compound & case & theory & result \\
\hline
4H-carborundum & pair made of vanadium on the silicon site and the carbon self-interstitial, 4H polytype, charge +2, spin 1/2, on the quasi-cubic site of Si, about Cs symmetry, nucleus: C with 2 C at 1.44 to 1.46 Å and 1 V at 1.78 Å, part of the defect, 1.78 Å from the atom with the most spin & DD-PBE0 on HSE06 geometries & isotropic ¹³C hyperfine coupling a 20.4 MHz; axial ¹³C hyperfine coupling b (A∥ = a + 2b) 20.3 MHz; net spin on the atom (in its Voronoi cell) 0.206 electrons \\
diamond (carbon) & Ge_C-v_C pair, charge 0, spin 1, about D3d symmetry, nucleus: C with 4 C at 1.54 to 1.56 Å, 2.46 Å from the atom with the most spin, mean of 6 alike & HSE06 & isotropic ¹³C hyperfine coupling a 5.09 MHz; axial ¹³C hyperfine coupling b (A∥ = a + 2b) 1.17 MHz; net spin on the atom (in its Voronoi cell) 0.016 electrons; net s spin on the atom (in its PAW sphere) 0.002 electrons; net p spin on the atom (in its PAW sphere) 0.011 electrons \\